According to GGA-PBE, the (110) surface plane of NbO (niobium monoxide) in Pm-3m (6.9 Å slab) (remark: doubtful: it includes the strain energy of another functional's geometry) has a surface energy of 2.50 J/m2.
According to LDA, the ordered Zr0.5Ti0.5Si (010) surface in Pmc21 (5.1 Å slab) (remark: doubtful: it includes the strain energy of another functional's geometry) has a surface energy of 2.71 J/m2.
At the GGA-PBE level, the (110) surface of IrNiCuAl3 in P4mm (4.2 Å film) shows a surface energy of 1.52 J/m2.
At the GGA-PBE level, the (10-10) surface of Ti2CO in R-3m (5.2 Å film) (remark: doubtful: it includes the strain energy of another functional's geometry) shows a surface energy of 3.00 J/m2.
At the LDA level, the YSc2N3 (10-10) surface in P-3m1 (11.2 Å slab) shows a surface energy of 3.34 J/m2.
At the PBE+D3(BJ) level, the AgGaSeTe (11-20) surface in P3m1 (3.8 Å slab) (remark: doubtful: it includes the strain energy of another functional's geometry) shows a surface energy of 0.10 J/m2.
According to SevenNet-0 (machine-learned potential), the In3PAsSb (100) surface in Imm2 (4.4 Å slab) has a surface energy of 0.33 J/m2.
At the PET-OMat-S (machine-learned potential) level, the (010) surface of NiFe in Cmmm (16.1 Å film) shows a surface energy of 2.37 J/m2.
At the LDA level, the KCoMnAs2 (100) surface in I-4m2 (7.6 Å slab) (remark: doubtful: it includes the strain energy of another functional's geometry) shows a surface energy of 1.18 J/m2.
According to PBEsol+U, the ordered ZnSe0.5Te0.5 (11-20) surface in P3m1 (6.2 Å slab) (remark: doubtful: it includes the strain energy of another functional's geometry) has a surface energy of 0.34 J/m2.
At the GGA-PBEsol level, the (11-20) surface of Pb4SnSeTe4 in R3m (9.1 Å film) shows a surface energy of 0.32 J/m2.
At the EAM (force field) level, the CuAl2-type Ta2Ni (101) surface (9.6 Å slab) shows a surface energy of 2.29 J/m2.